DFT-PBE run on TiSnSi8C10 (R3m) (remark: doubtful: the cell and its end members may not have kept one structure) finished: energy relative to the composition-weighted average of SnSi4C5 and TiSi4C5 in their R3m forms = 3.968 meV per atom